| Formula | Functional | Remark | Result |
|---|---|---|---|
| missing oxygen atom in amorphous In-Zn oxide with an In-to-Zn atomic ratio of 2:1 | HSE06 (relaxed in HSE06) | a learned potential made the glass; not checked against measurements; the RPA puts such levels lower in energy; leaves out sites that trap nothing; some of its traps are shallow in r2SCAN, and may ionise in a larger cell | standard deviation of the (+2/0) charge transition level over sites 0.32 eV; SD over sites of the +2/0 charge transition level, without a site change between charge states 0.36 eV |
| chlorine substituting for oxygen in amorphous gallium zinc oxide with Ga:Zn = 1:5 | HSE06 hybrid DFT | a learned potential made the glass; not checked against measurements; some of its traps are shallow in r2SCAN, and may ionise in a larger cell | standard deviation of the (+1/-1) charge transition level over sites 0.44 eV |
| H interstitial in 1:2:1 (In:Ga:Zn) amorphous In-Ga-Zn oxide | r2SCAN meta-GGA | a learned potential made the glass; not checked against measurements; the RPA puts such levels lower in energy; some of its traps are shallow in r2SCAN, and may ionise in a larger cell | standard deviation of the (+1/-1) charge transition level over sites 0.23 eV; SD of the (+1/-1) CTL over sites, with any downhill hop taken in both charge states 0.23 eV |
| O interstitial in 2:1:1 (In:Ga:Zn) amorphous In-Ga-Zn oxide | DD-PBE0 | a learned potential made the glass; not checked against measurements, and a related check on crystals missed | standard deviation of the (0/-2) charge transition level over sites 0.21 eV; std. dev. among sites of the 0/-2 transition energy level w.r.t. the VBM 0.19 eV |
| O vacancy that has trapped two H in amorphous In–Ga–Zn oxide of composition In:Ga:Zn = 3:1:1 | DD-PBE0 | a learned potential made the glass; not checked against measurements | standard deviation of the (+2/0) charge transition level over sites 0.28 eV; SD of the (+2/0) CTL over sites, with any downhill hop taken in both charge states 0.36 eV |
| H at an interstitial site in amorphous In-Zn oxide (In:Zn = 5:1 at. ratio) | DD-PBE0 | a learned potential made the glass; not checked against measurements | site-to-site standard deviation of the charge transition level ε(+1/-1) with the -1 state restricted to the hydride 0.20 eV |
| an O vacancy holding one H in amorphous In-Ga oxide (In:Ga = 1:1) | HISS | a learned potential made the glass; not checked against measurements; some of its traps are shallow in r2SCAN, and may ionise in a larger cell | standard deviation of the (+1/-1) charge transition level over sites 0.38 eV; SD of the (+1/-1) CTL over sites, with any downhill hop taken in both charge states 0.34 eV |
| nitrogen-on-oxygen substitutional defect in amorphous indium-gallium-zinc oxide (In:Ga:Zn molar ratio of 5:1:3) | r2SCAN meta-GGA | a learned potential made the glass; not checked against measurements, and a related check on crystals missed; a single hole may be bound too weakly | standard deviation of the (+1/0) charge transition level over sites 0.29 eV; standard deviation of the (0/-1) charge transition level over sites 0.42 eV; std. dev. among sites of the +1/0 transition energy level w.r.t. the VBM 0.24 eV; std. dev. among sites of the 0/-1 transition energy level w.r.t. the VBM 0.42 eV |
| H at an interstitial site in amorphous Ga-Zn oxide (Ga:Zn = 1:1 at. ratio) | DD-PBE0 | a learned potential made the glass; not checked against measurements; some of its traps are shallow in r2SCAN, and may ionise in a larger cell | standard deviation of the (+1/-1) charge transition level over sites 0.16 eV; SD of the (+1/-1) CTL over sites, with any downhill hop taken in both charge states 0.15 eV |
| O vacancy that has trapped two H in amorphous In–Ga–Zn oxide of composition In:Ga:Zn = 1:1:2 | HSE06 hybrid DFT | a learned potential made the glass; not checked against measurements; the RPA puts such levels lower in energy | standard deviation of the (+2/0) charge transition level over sites 0.22 eV; SD of the (+2/0) CTL over sites, with any downhill hop taken in both charge states 0.26 eV |
| nitrogen substituting for oxygen in amorphous indium zinc oxide with In:Zn = 1:3 | HSE06 hybrid DFT | a learned potential made the glass; not checked against measurements, and a related check on crystals missed; a single hole may be bound too weakly | standard deviation of the (+1/0) charge transition level over sites 0.41 eV; standard deviation of the (0/-1) charge transition level over sites 0.29 eV; std. dev. among sites of the +1/0 transition energy level w.r.t. the VBM 0.43 eV; std. dev. among sites of the 0/-1 transition energy level w.r.t. the VBM 0.29 eV |
| interstitial O in amorphous InGaZnO4 | r2SCAN meta-GGA | a learned potential made the glass; not checked against measurements, and a related check on crystals missed | standard deviation of the (0/-2) charge transition level over sites 0.18 eV; std. dev. among sites of the 0/-2 transition energy level w.r.t. the VBM 0.23 eV |
| O vacancy occupied by a single H atom in amorphous In-Ga-Zn-O (In:Ga:Zn = 1:1:4) | HSE06 hybrid DFT | a learned potential made the glass; not checked against measurements; the RPA puts such levels lower in energy; some of its traps are shallow in r2SCAN, and may ionise in a larger cell | standard deviation of the (+1/-1) charge transition level over sites 0.20 eV; SD of the (+1/-1) CTL over sites, with any downhill hop taken in both charge states 0.18 eV |
| V_O in a-In-Ga-Zn-O (In:Ga:Zn = 4:1:1) | HISS | a learned potential made the glass; not checked against measurements; leaves out sites that trap nothing; some of its traps are shallow in r2SCAN, and may ionise in a larger cell | standard deviation of the (+2/0) charge transition level over sites 0.37 eV; SD of the (+2/0) CTL over sites, with any downhill hop taken in both charge states 0.35 eV; SD over sites of the +2/0 charge transition level, without a site change between charge states 0.36 eV |
| missing oxygen atom in amorphous In-Zn oxide with an In-to-Zn atomic ratio of 1:2 | DD-PBE0 | a learned potential made the glass; not checked against measurements; leaves out sites that trap nothing; some of its traps are shallow in r2SCAN, and may ionise in a larger cell | standard deviation of the (+2/0) charge transition level over sites 0.37 eV; SD of the (+2/0) CTL over sites, with any downhill hop taken in both charge states 0.30 eV; SD over sites of the +2/0 charge transition level, without a site change between charge states 0.44 eV |
| nitrogen substituting for oxygen in amorphous indium zinc oxide with In:Zn = 1:1 | DD-PBE0 | a learned potential made the glass; not checked against measurements, and a related check on crystals missed; a single hole may be bound too weakly | standard deviation of the (+1/0) charge transition level over sites 0.43 eV; standard deviation of the (0/-1) charge transition level over sites 0.27 eV; std. dev. among sites of the +1/0 transition energy level w.r.t. the VBM 0.46 eV; std. dev. among sites of the 0/-1 transition energy level w.r.t. the VBM 0.31 eV |